Computed values

Q: What does transition-state theory on optB88-vdW//r²SCAN+rVV10 give for the reaction Mo(CO)6 → MoC6O6(NH2)* (in which the surface's Si-N bond parts, with what it took from the surface in brackets) at a full inhibitor layer of octylphosphonic acid (bound by OctPO3H2 + NH2* → PC8H18O3* + NH3; 4.3 per nm²), less one molecule per cell, on a-Si3N4 surface bearing 4.3 NH2 groups and 4.3 NH groups per nm² (at a gas pressure of 10 Pa, in a 1.16 nm² simulation cell) (remark: not checked against measurements; from a constrained structure, not a true saddle; its edge-sharing tetrahedra may be unusually reactive; one patch of a glass that a learned potential made; the reference layer relaxed to a lower form; the slab has a lower form; with estimated vibrations)?
A: The log10 of the rate constant of the reaction from the adsorbed state in s⁻¹ (250 °C) is -31.3.

Q: What does transition-state theory on optB88-vdW//r²SCAN+rVV10 give for the reaction O-H* + Ru(dmbd)(CO)3 → O-Ru(CO)3(dmbd·H)* (Ru(dmbd)(CO)3 = tricarbonyl(2,3-dimethylbutadiene)ruthenium) on 4H-SiC(0001), with one OH on each top Si atom (0.98 nm² cell, gas at 10 Pa) (remark: r2SCAN+rVV10 missed its lab check on sticking probabilities; on the hexagonally stacked one of this polytype's two terraces; with estimated vibrations)?
A: The log10 of the rate constant of the reaction from the adsorbed state in s⁻¹ (250 °C) is -8.6.

Q: What does transition-state theory on ωB97M-V//r²SCAN+rVV10 give for the reaction [C6H5N]H* + InCp → [C6H5N]In* + CpH (InCp = (cyclopentadienyl)indium) at a full inhibitor layer of aniline (bound by aniline + OH* → C6H6N* + H2O; 4.5 per nm²), less one molecule per cell, on amorphous Al2O3 surface with an OH density of 7.2 nm⁻² (at a gas pressure of 10 Pa, in a 1.11 nm² simulation cell) (remark: not checked against measurements; one patch of a glass that a learned potential made; the slab has a lower form; with estimated vibrations)?
A: The log10 of the rate constant of the reaction from the adsorbed state in s⁻¹ (250 °C) is -1.2.

Task: estimate the transition-state theory on optB88-vdW//r²SCAN+rVV10 result for the reaction O-H* + Hf(OiPr)4 → O-Hf(OiPr)3* + iPrOH (Hf(OiPr)4 = tetraisopropoxohafnium) at a full inhibitor layer of aniline (bound by aniline + OH* → C6H6N* + H2O; 4.2 per nm²) on amorphous HfO2 surface with an OH density of 6.7 nm⁻² (at a gas pressure of 10 Pa, in a 1.19 nm² simulation cell) (remark: not checked against measurements; a surface atom is drawn up, over an unknown barrier; an unconfirmed saddle; crowded by its periodic images; one patch of a glass that a learned potential made; with estimated vibrations).
Answer: log10 of the rate constant of the reaction from the adsorbed state in s⁻¹ (250 °C) -3.1